We ran r2SCAN+rVV10 on cubic K3TaPo4 [No. 217] and found that its mean K Bader volume is 23.8 Å3, its mean Ta Bader volume is 20.6 Å3 and its mean Po Bader volume is 56.9 Å3.